When wurtzite Al0.67Sc0.33N containing 4.17 at.% lutetium relative to total cations (unstressed, one Al30Sc16Lu2N48 SQS, +P to −P along the lowest unconstrained path located, 48 f.u. switched) is calculated with r2SCAN+rVV10, the volume per cation at the transition state is 23.65 Å^3, the (c/a)_TS is 1.509 and the computed E_gap (at the transition state) is 3.2 eV.